First-principles data

formula & symmetry & case & method & remark & highest optical phonon frequency at Γ [cm⁻¹] \\
\hline
tetragonal Al$_{4}$AsSb$_{3}$ & I$\bar{4}$2m & - & GGA-PBEsol & without LO-TO splitting & 347 \\
Sn2PbSi5 & P-42m & -2.25% uniaxial strain along [001], other dimensions held & GFN1-xTB (tight binding) & without LO-TO splitting & 437 \\
monoclinic Al$_{2}$CaO$_{4}$ & P2$_{1}$/m & -0.8% (001) biaxial strain & GGA-PBEsol & without LO-TO splitting & 759 \\
monoclinic S$_{2}$Se$_{4}$Sn$_{3}$ & Cm & +0.5% (001) biaxial strain & r²SCAN+D3(BJ) & without LO-TO splitting & 307 \\
L12 Fe$_{3}$Ge & - & under uniaxial strain of -3% in the [111] direction, other dimensions fixed & BEEF-vdW & without LO-TO splitting & 299 \\
monoclinic Br$_{5}$ILi$_{2}$Te & Cm & [100] axis strained uniaxially by +1% & PET-OMat-S+D3(BJ) (machine-learned potential) & without LO-TO splitting & 275 \\
TaAgCu4 & F-43m & - & r2SCAN meta-GGA & without LO-TO splitting & 366 \\
NaLuO2 & P63/mmc & - & N12 & without LO-TO splitting & 513 \\